Calculated properties

DFT (PBEsol) predicts that tetragonal O5SSc2Sr3 (space group P4/mmm, tetragonal) has an electron effective mass of 0.62 m_e.

DFT (r2SCAN) predicts that rhombohedral CaLaNO (space group R3m, rhombohedral) (remark: doubtful) has a lattice thermal conductivity across the c axis at 300 K of 5.630 W/(m K).